compound, space group, functional, remark, result
Au2CdSiSe4, I-42m, LMBJ, -, harmonic mean of the directional hole effective masses 0.185 m_0
Hf3PtS7Te, R3m, r2SCAN+rVV10, -, harmonic mean of the directional hole effective masses 0.997 m_0
Li2AgBiBr6, R3, PBEsol, -, harmonic mean of the directional hole effective masses 1.345 m_0; G_VRH 8.67 GPa; E_VRH 23.38 GPa; elastic stiffness c11 38.39 GPa; elastic stiffness c12 20.66 GPa
Mg₂CuInS₄, I4̄2m, r2SCAN-L, doubtful, harmonic mean of the directional hole effective masses 0.871 m_0
CdSc2SeTe3, P1, r2SCAN, -, harmonic mean of the directional hole effective masses 1.745 m_0
InGaTe₅, I4̄, PBEsol, -, harmonic mean of the directional hole effective masses 0.290 m_0; G_VRH 17.05 GPa; E_VRH 40.26 GPa; maximum phonon frequency at Γ (simulation cell) 207.8 1/cm; excess enthalpy over a mechanical mixture of I4/m Ga₂Te₅ and I4/m In₂Te₅ 4.806 meV/atom; VRH Poisson's ratio 0.180
Cs₂Li₄Br₃Cl₃, I222, MS0, doubtful, harmonic mean of the directional hole effective masses 3.507 m_0
Ba3As5PN8O6, P1, PBEsol, doubtful: the cell isn't fully relaxed, harmonic mean of the directional hole effective masses 2.091 m_0; G_VRH 37.93 GPa; E_VRH 96.91 GPa; maximum phonon frequency at Γ (simulation cell) 1067 1/cm; excess enthalpy over a mechanical mixture of P3̄ Ba₃P₆N₈O₆ and P3̄ Ba₃As₆N₈O₆ -0.064 meV/atom; VRH Poisson's ratio 0.277
BAl₄Sb₅, Cm, r2SCAN, -, harmonic mean of the directional hole effective masses 0.176 m_0
Sr₂Ca₂Mg₂P₂BiSb, Cm, LDA, -, harmonic mean of the directional hole effective masses 0.362 m_0; excess enthalpy over a mechanical mixture of Cmc21 SrCaMgPSb and Cmc21 SrCaMgPBi 0.847 meV/atom
GaAl₂B₂P₅, R3m, r2SCAN, -, harmonic mean of the directional hole effective masses 0.354 m_0
Ca3SeC3, P-6m2, GLLB-SC, -, harmonic mean of the directional hole effective masses 0.851 m_0
LiBaSb, P4/nmm, LMBJ, -, harmonic mean of the directional hole effective masses 0.291 m_0
BeCdSi₂As₄, I4̄, TASK, -, harmonic mean of the directional hole effective masses 0.245 m_0
MgHfIrAl, F4̄3m, r2SCAN, -, harmonic mean of the directional hole effective masses 0.615 m_0
Sr2ScSbO6, I4/m, LDA (VWN), doubtful, harmonic mean of the directional hole effective masses 1.800 m_0
LuInP₂O₈, I4̄m2, HLE16, doubtful, harmonic mean of the directional hole effective masses 3.533 m_0
MgSiO₃, C2/m, vdW-DF3-opt1, -, harmonic mean of the directional hole effective masses 2.577 m_0
CaMg₂In₂N₄, Cm, LDA, doubtful, harmonic mean of the directional hole effective masses 0.487 m_0
BaSb₂O₆, Pbam, N12, -, harmonic mean of the directional hole effective masses 1.556 m_0; G_VRH 78.01 GPa; E_VRH 196.2 GPa; VRH Poisson's ratio 0.258; polycrystalline longitudinal elastic wave velocity v_l 6.041 km s⁻¹
AgCuGa2O4, P-6m2, PBEsol, doubtful, harmonic mean of the directional hole effective masses 4.792 m_0
AlB5Sb5As, Pm, r2SCAN+D3(BJ), -, harmonic mean of the directional hole effective masses 0.206 m_0
In₄Al₂PAs₅, P3m1, revTPSS, -, harmonic mean of the directional hole effective masses 0.116 m_0
KTlS3, Cmc21, PBEsol, doubtful, harmonic mean of the directional hole effective masses 0.946 m_0
Sr2SnO2SeS, Cm, r2SCAN+D3(BJ)-ATM, -, harmonic mean of the directional hole effective masses 1.062 m_0
H2InCl5, P1, LDA, -, harmonic mean of the directional hole effective masses 1.270 m_0
MgZn₄Se₅, I4̄, r2SCAN+D4, -, harmonic mean of the directional hole effective masses 0.332 m_0
HgCu₂SiS₂Se₂, Fmm2, TASK, -, harmonic mean of the directional hole effective masses 0.454 m_0
CdPb₃SeTe₃, R3m, PBEsol, -, harmonic mean of the directional hole effective masses 0.221 m_0
Sr₂Li₂MgO₂Se₂, I4/mmm, PBEsol, -, harmonic mean of the directional hole effective masses 0.612 m_0; G_VRH 47.19 GPa; E_VRH 112.7 GPa; elastic stiffness c11 145.0 GPa; elastic stiffness c12 48.70 GPa
CsHSe, P2₁/m, rSCAN, -, harmonic mean of the directional hole effective masses 1.042 m_0
Na2HgS2, I4/mmm, SCAN, doubtful, harmonic mean of the directional hole effective masses 1.203 m_0